Calculated properties

With PBE, we obtain for GaI3Y3 in P-31m a formation energy from the elements of -1.01 eV per atom.
Calculations on B2CoV in Pnma with r²SCAN yield a formation energy from the elements of -0.46 eV per atom.
Measurements on Br2Pb (Pnma) find a formation enthalpy of -277.4 kJ/mol (298 K). With r2SCAN+rVV10, we obtain for orthorhombic Br2Pb a formation energy from the elements of -1.05 eV per atom.
Calculations on Lu2Mo3O12 in I41/a with r²SCAN yield a formation energy from the elements of -2.67 eV per atom.